First-principles data

HfZrSe3Te (space group P3m1), neutral Hf vacancy, 24-atom cell | vdW-DF-C09 | DOS near E_F (about ±0.4 eV): 0.276 states/eV per atom
cubic CdF2, (111) surface, 6.2 Å film | DFT (PBEsol) | VBM depth below vacuum: 8.25 eV [measured: CdF2 (Fm-3m): ionisation energy = 11.7 eV (photoemission threshold, UPS)]
Li2AgCl3 (space group Immm) | DFT (PBE) | computed band gap: 2.58 eV
TiNbAlC (space group P-3m1), neutral vacant Al site (Va_Al), 32-atom cell | r2SCAN meta-GGA | DOS near E_F (about ±0.4 eV): 0.425 states/eV per atom
InGa2N3 (space group I-4m2), neutral Ga vacancy, 30-atom cell | DFT (PBEsol) | mean radial displacement of the defect's first coordination shell (positive outward): 0.273 angstrom | maximum atomic displacement in the host lattice: 0.292 angstrom
CoCuSi4 (space group R-3m), (11-20) surface, 7.7 Å film | DFT (PBEsol) | surface energy σ: 1.32 J/m²
Cd10SSe9 (space group P1), neutral interstitial Se (Se_i), 40-atom cell, from the pure elements | r2SCAN meta-GGA (remark: doubtful: it includes the strain energy of another functional's geometry) | defect formation enthalpy ΔH_f: 1.79 eV
Ge3C (space group P3m1) | DFT (PBE) | DOS near E_F (about ±0.4 eV): 0.141 states/eV per atom
α-TiO (space group C2/m), (100) surface, 9.7 Å film | DFT (PBEsol) | DOS near E_F (about ±0.2 eV): 0.510 states/eV per atom
NaLiSe (space group F-43m) | WC | computed band gap: 2.37 eV
ScInN2 (space group Cmmm), (010) surface, 18.3 Å film | DFT (PBE) | average nearest-neighbor distance ⟨d_NN⟩: 2.243 angstrom | film thickness measured between the outermost atomic centers: 16.18 angstrom | min. internuclear distance: 2.116 angstrom
Ge7Si (space group R3m), As substituting for Ge (As_Ge) (site 3 of 7), 1 in 28 | r2SCAN meta-GGA | computed occupied-unoccupied gap: 0.000 eV
MgS2 (space group R-3m), (11-20) surface, 15.9 Å film | r2SCAN+D4 (remark: doubtful: it includes the strain energy of another functional's geometry) | surface energy σ: 0.77 J/m²
TiAl (space group P-3m1) | PET-OMat-S (machine-learned potential) | enthalpy of formation: -0.15 eV per atom [measured: TiAl (P4/mmm): formation enthalpy = -74.5 kJ/mol]
Ga2AsSb (space group Pmc21), (010) surface, 14.6 Å film | DFT (PBE) | average nearest-neighbor distance ⟨d_NN⟩: 2.546 angstrom | film thickness measured between the outermost atomic centers: 12.72 angstrom | min. internuclear distance: 2.508 angstrom
Ga2AlInAs2Bi2 (space group Pm) | PBE+D3(BJ) (remark: doubtful: it includes the strain energy of another functional's geometry) | enthalpy of formation: -0.07 eV per atom